CaAgSi2 (Pnma) was studied in DFT (r2SCAN), where its wavelength (dip in reflectance) equals 510 nm and its reflectance (dip in reflectance) equals 39 %.
ScHf2Co (Pnma) was studied in DFT (r2SCAN), where its interband ε2 (0.5 eV) equals 75, its interband ε2 (0.75 eV) equals 37, its interband ε2 (1 eV) equals 35, its interband ε2 (1.25 eV) equals 35, its interband ε2 (1.5 eV) equals 27 and its interband ε2 (2 eV) equals 23.
Within DFT (r2SCAN), HfPt8 (I4/mmm) is found to have an interband ε2 (3 eV) of 18 and an interband ε2 (5 eV) of 7.7.
Hf2Co2Si (Cmmm) was studied in DFT (r2SCAN), where its resistivity times mean free path along worst axis equals 23.0 ×10⁻¹⁶ Ω m².
UTiNb2O10 (Fddd) was studied in r2SCAN + spin-orbit coupling, where its valence spin splitting equals 0.00 meV, its valence spin splitting coefficient α equals 0.00 eV Å, its conduction spin splitting equals 0.00 meV and its conduction spin splitting coefficient α equals 0.00 eV Å.
CuAu3Zn (C2/c) was studied in DFT (r2SCAN), where its states at the Fermi level per eV per atom of its element (Cu 3d) equals 0.098, its states at the Fermi level per eV per atom of its element (Au 5d) equals 0.069 and its states at the Fermi level per eV per atom of its element (Zn 3d) equals 0.006.
Within r2SCAN+rVV10, Ga(NH3)F3 (Aem2) is found to have a density of 3.40 g/cm³.
lacroixite (NaAl(PO4)F) was studied in hybrid DFT (HSE06), where its calculated least direct gap equals 7.75 eV and its calculated band gap with spin-orbit coupling equals 7.75 eV.